DFT results

When F on C's site next to Sc on Si's site in 4H-SiC (space group P63mc) (4H polytype, charge +1, spin 1/2, on the hexagonal site of C and the quasi-cubic site of Si, about Cs symmetry) is calculated with r²SCAN on HSE06 geometries, the total spin population on the C atoms is 0.23 electrons, the total spin population on the F atoms is 0.11 electrons, the total spin population on the Sc atoms is 0.10 electrons and the total spin population on the Si atoms is 0.57 electrons.
We ran PBEsol on HSE06 geometries on Hf incorporated on the Zr sublattice complexed with C incorporated on the O sublattice in baddeleyite (zirconia) (charge +3, spin 1/2, on the O site with 3 Zr at a mean 2.09 Å, about C1 symmetry) and found that its total spin population on the C atoms is 0.46 electrons, its total spin population on the Hf atoms is 0.05 electrons, its total spin population on the O atoms is 0.32 electrons and its total spin population on the Zr atoms is 0.16 electrons.
When Se on C's site in C (space group Fd-3m) (charge +1, spin 1/2, about Cs symmetry) is calculated with r²SCAN on HSE06 geometries, the total spin population on the C atoms is 0.76 electrons and the total spin population on the Se atoms is 0.24 electrons.
When W incorporated on the Hf sublattice complexed with C incorporated on the O sublattice in monoclinic hafnium oxide (charge -2, spin 1, on the O site with 4 Hf at a mean 2.20 Å, about C1 symmetry) is calculated with DD-PBE0 on HSE06 geometries, the total spin population on the C atoms is 0.09 electrons, the total spin population on the Hf atoms is 0.17 electrons, the total spin population on the O atoms is 0.36 electrons and the total spin population on the W atoms is 1.38 electrons.
When C on Si's site next to Ge on Si's site in β-Si3N4 (space group P63/m) (charge +1, spin 1/2, about C1 symmetry) is calculated with DD-PBE0 on HSE06 geometries, the total spin population on the C atoms is 0.00 electrons, the total spin population on the Ge atoms is 0.00 electrons, the total spin population on the N atoms is 0.98 electrons and the total spin population on the Si atoms is 0.02 electrons.
When a substitutional N atom complexed with a substitutional C atom in diamond-cubic germanium (space group No. 227) (at the measured lattice, charge 0, spin 1/2, about C3v symmetry) is calculated with DD-PBE0 on HSE06 geometries, the total spin population on the C atoms is 0.49 electrons, the total spin population on the Ge atoms is 0.50 electrons and the total spin population on the N atoms is 0.01 electrons.
When S incorporated on the O sublattice complexed with C incorporated on the O sublattice in low quartz (silica) (charge +1, spin 1/2, about C1 symmetry) is calculated with r²SCAN on HSE06 geometries, the total spin population on the C atoms is 0.73 electrons, the total spin population on the O atoms is 0.11 electrons, the total spin population on the S atoms is 0.10 electrons and the total spin population on the Si atoms is 0.07 electrons.
We ran DD-PBE0 on HSE06 geometries on La incorporated on the Hf sublattice complexed with C incorporated on the O sublattice in ordered Hf₀.₅Zr₀.₅O₂ (space group No. 7) (polar orthorhombic phase, Hf and Zr in alternate (001) planes, charge 0, spin 1/2, on the O site with 2 Hf and 2 Zr at a mean 2.19 Å, about C1 symmetry) (remark: this charge is never the stable one) and found that its total spin population on the C atoms is 0.59 electrons, its total spin population on the Hf atoms is 0.03 electrons, its total spin population on the La atoms is 0.02 electrons, its total spin population on the O atoms is 0.28 electrons and its total spin population on the Zr atoms is 0.09 electrons.